Simulation summary

Formula  Symmetry  Method  Remark  Formation energy referenced to the Amm2 phases of Ca2RuIrSn4 and Ca2RuCoSn4 [meV atom⁻¹]
monoclinic Ca4Ru2CoIrSn8  Cm  HSE06  doubtful: it includes the strain energy of another functional's geometry  0.095